Within DFT-HSE06, Fe at the Sb position (Fe<sub>Sb</sub>) in rhombohedral Sb<sub>2</sub>Te<sub>3</sub> (R-3m) (remark: this charge state isn't settled) is found to have a minimum Fe–Te interatomic distance in charge state -1 of 2.83 Å and a magnitude of the Fe displacement from its lattice site for defect charge -1 of 0.13 Å.